## AlCu in P4/mmm, -1.5% axial strain in the [110] direction
EAM (force field) results
remark: doubtful: it relaxed to a cell whose proportions differ from the given one's by over 8%
ΔE vs. the undeformed cell: 0.947 meV atom⁻¹
uniaxial stress σ (positive in tension): -1.580 GPa

## Ag₃AsCa₃PSb in P6̄, (0001)-plane biaxial strain: +1%, cell clamped out of plane
DFT-PBEsol results
ΔE vs. the undeformed cell: 1.897 meV atom⁻¹
mean in-plane stress σ∥ (positive = tensile): 1.474 GPa

## CoScSi in Pnma, -2.25% axial strain in the [100] direction
DFT-PBEsol results
ΔE vs. the undeformed cell: 3.952 meV atom⁻¹
uniaxial stress σ (positive in tension): -4.090 GPa

## Al₃O₆Y in R3, -2.4% axial strain in the [0001] direction
DFT (LDA) results
ΔE vs. the undeformed cell: 5.033 meV atom⁻¹
uniaxial stress σ (positive in tension): -7.218 GPa

## GeO₆Si₂ in C222, +0.8% axial strain in the [100] direction
DFT-PBE results
ΔE vs. the undeformed cell: 0.305 meV atom⁻¹
uniaxial stress σ (positive in tension): 0.967 GPa

## Ga5AlN4As2 in P3m1, +2.25% shear strain between [0001] and [1-100]
DFT-PBEsol results
ΔE vs. the undeformed cell: 0.952 meV atom⁻¹
shearing stress (τ): 0.939 GPa

## C₄Nb₃Ta in Pmm2, (100)-plane biaxial strain: +3.6%, cell clamped out of plane
PET-MAD-S 1.6 (machine-learned potential) results
ΔE vs. the undeformed cell: 57.50 meV atom⁻¹
mean in-plane stress σ∥ (positive = tensile): 21.01 GPa

## PSbSr in P4/nmm, (001) in-plane biaxial strain of +1.6%
DFT-PBEsol results
ΔE vs. the undeformed cell: 5.537 meV atom⁻¹
mean in-plane stress σ∥ (positive = tensile): 1.908 GPa